Task: estimate the LAK on r²SCAN geometries result for an O atom (bonded to 1 In, 1 Ga and 1 Zn; 2.90 Å from the defect) at an O vacancy holding one H (charge -1; as H on metal; the missing O was bonded to 2 In, 1 Ga and 1 Zn; nearest metals Zn at 1.8 Å, Ga at 1.9 Å, In at 2.0 Å, In at 2.6 Å and In at 3.8 Å) in amorphous InGaZnO4 of low density (5.24 g/cm³) (remark: such values missed their lab check; a learned potential made the glass; it may ionize in a larger cell; metals trap two of the electrons, and in HSE06 such forms are almost never as stable as charge +1).
Answer: oxygen-17 quadrupolar coupling C_Q 5.01 MHz